At the LAK ΔSCF on r2SCAN geometries level, an O atom (neighbours Ga at 1.86 Å (which has 5 O), Zn at 1.88 Å (3 O), In at 2.05 Å (5 O); 3.65 Å from the defect) at an O vacancy holding one H (charge +1; as H on metal; the missing O was bonded to 1 Ga and 3 Zn; nearest metals Ga at 1.8 Å, Zn at 2.1 Å, Zn at 2.4 Å, Zn at 2.5 Å and In at 3.2 Å) in amorphous indium gallium zinc oxide with an atomic ratio of In:Ga:Zn = 3:2:1 (remark: not checked against measurements; a learned potential made the glass; without the cell's charged background, about 0.2 eV higher per unit of positive charge) shows a core-level O 1s binding-energy shift (relative to its element's mean in the defect-free film) of 0.49 eV.

At the HSE06 ΔSCF on r2SCAN geometries level, an O atom (neighbours Ga at 1.82 Å (which has 4 O), Ga at 1.92 Å (5 O), Ga at 2.02 Å (5 O)) in a-InGaO (In:Ga = 1:5) (no defects, quench #8) (remark: not checked against measurements; a learned potential made the glass) shows a core-level O 1s binding-energy shift (relative to its element's mean in the defect-free film) of -0.41 eV.

According to r2SCAN ΔSCF on r2SCAN+rVV10 geometries, an O atom (in a molecule with no bond to the surface; bonded to H and P; donating an H bond to O; one of 2 alike) of intact adsorbed BuPO3H2 on hydroxyl-terminated α-Al2O3(0001) at a bridging OH coverage of 15.3 nm⁻² (coverage 0.73 × 10¹⁴ cm⁻²) (remark: not checked against measurements) has a core-level O 1s binding-energy shift (relative to O bonded to H and P in gaseous BuPO3H2) of -2.72 eV, an initial-state part of the O 1s shift (relative to O bonded to H and P in gaseous BuPO3H2) of -1.36 eV and a final-state (screening) part of the O 1s shift (relative to O bonded to H and P in gaseous BuPO3H2) of -1.36 eV.

At the RPBE ΔSCF on r2SCAN+rVV10 geometries level, an O atom (bonded to 3 Co of the surface) of the adsorbed product of the step OH* → O* + H* (earlier: OH is adsorbed alone) on bare (0001)-oriented cobalt surface (coverage 1.19 × 10¹⁴ cm⁻²) (remark: not checked against measurements; the product may have lower forms) shows a core-level O 1s binding-energy shift (relative to O bonded to 2 H in gaseous H2O, after adding the adsorbate-free surface's work function) of -5.71 eV.

According to r2SCAN ΔSCF, an O atom (neighbours Ga at 1.83 Å (which has 4 O), Ga at 1.85 Å (4 O), Ga at 1.86 Å (5 O); 2.79 Å from the defect) at an O vacancy (charge +2; the missing O was bonded to 2 Ga; nearest metals Ga at 2.5 Å, Ga at 2.9 Å, Ga at 3.2 Å, Ga at 3.4 Å and Ga at 3.6 Å) in a-Ga2O3 (remark: not checked against measurements; a learned potential made the glass; includes a lasting rearrangement of the glass; without the cell's charged background, about 0.2 eV higher per unit of positive charge) has a core-level O 1s binding-energy shift (relative to its element's mean in the defect-free film) of 1.05 eV.